Calculated properties

We ran r2SCAN on K2CdSnS4 (C2) and found that its E<sub>f</sub> is -1.04 eV per atom. We ran vdW-DF-cx on tetragonal Hf<sub>2</sub>TiN<sub>3</sub> (I4/mmm, No. 139) and found that its E<sub>f</sub> is -2.19 eV per atom. We ran PET-OMAD-S (machine-learned potential) on orthorhombic Cu<sub>2</sub>SiSe<sub>3</sub> (Cmc2<sub>1</sub>, No. 36) and found that its E<sub>f</sub> is -0.27 eV per atom. When tetragonal ZnZr<sub>2</sub>Sn (I4/mmm, No. 139) is calculated with r2SCAN, the E<sub>f</sub> is -0.44 eV per atom. When trigonal Pb<sub>2</sub>Sn<sub>4</sub>Se<sub>5</sub>Te (P3m1, No. 156) is calculated with r2SCAN, the E<sub>f</sub> is -0.47 eV per atom. When trigonal SrLuZn<sub>2</sub>Ga<sub>2</sub> (P-3m1, No. 164) is calculated with r2SCAN+rVV10 (remark: doubtful: it includes the strain energy of another functional's geometry), the E<sub>f</sub> is -0.55 eV per atom. When monoclinic Zr<sub>2</sub>GaSi<sub>2</sub> (C2/c, No. 15) is calculated with LDA (remark: doubtful: it includes the strain energy of another functional's geometry), the E<sub>f</sub> is -0.76 eV per atom. We ran SevenNet-l3i5 (machine-learned potential) on MnFeCo2Ni6 (Pm) and found that its E<sub>f</sub> is 0.04 eV per atom. We ran PET-OMAD-S (machine-learned potential) on tetragonal PtCu (P4/nmm, No. 129) and found that its E<sub>f</sub> is -0.09 eV per atom. When tetragonal FeCo<sub>2</sub>Pt (P4/mmm, No. 123) is calculated with optB88-vdW, the E<sub>f</sub> is -0.09 eV per atom. When cubic HfZrAl<sub>4</sub> (F-43m, No. 216) is calculated with MS-B86bl, the E<sub>f</sub> is -0.49 eV per atom. We ran MACE-MPA-0 (machine-learned potential) on Nb4Ti2Mo3 (P-3m1) and found that its E<sub>f</sub> is -0.05 eV per atom. When hexagonal Mg<sub>3</sub>Ir<sub>2</sub>PdIn<sub>3</sub> (P-62m, No. 189) is calculated with MS-PBEl, the E<sub>f</sub> is -0.31 eV per atom. We ran r2SCAN on cubic Ba<sub>2</sub>TiPbO<sub>6</sub> (Fm-3m, No. 225) and found that its E<sub>f</sub> is -2.66 eV per atom. We ran r2SCAN on Sr4Zn (Pm-3m) and found that its E<sub>f</sub> is 0.00 eV per atom. When BaAg2P4 (Fddd) is calculated with TM (remark: doubtful: it includes the strain energy of another functional's geometry), the E<sub>f</sub> is -0.26 eV per atom.